First-principles data

With optB88-vdW, we obtain for a Sn-on-Hf substitution (Sn_Hf) in Hf3N (No. 182) (1 of 18 replaced) a near-Fermi-level density of states (DOS, window half-width ≈ 0.4 eV) of 0.560 states/eV per atom.